Crystal & Case & Functional & Remark & Result \\
\hline
a-InZnO (In:Zn = 5:1) & hydroxyl's O at interstitial H (charge -1; with two electrons trapped on metals) & LAK on r2SCAN geometries & such values missed their lab check; a learned potential made the glass; most sites may ionize in a larger cell; most sites include a lasting rearrangement of the glass; most sites are probably less stable than at charge +1 & mean abs(C_Q) of ¹⁷O over 8 sites 4.76 MHz; min abs(C_Q) of ¹⁷O over 8 sites 2.22 MHz; upper end of the range of ¹⁷O C_Q magnitudes across 8 sites 6.88 MHz; standard deviation (1σ) of the magnitude of the ¹⁷O quadrupolar coupling constant C_Q over 8 sites 1.49 MHz \\
clean Cu(111) single-crystal surface & ordered monolayer of the thiol C12H26S (R-SH → RS* + ½ H2, R = dodecyl) & r2SCAN+rVV10 on rev-vdW-DF2 geometries & not checked against measurements; without the metal adatoms that real thiolates bind; a small difference, which magnifies errors & differential reaction energy per molecule from 3.64 to 4.55 molecules/nm² (negative = favorable) -1.8 eV; differential reaction energy per molecule from 4.55 to 5.21 molecules/nm² (negative = favorable) -2.7 eV \\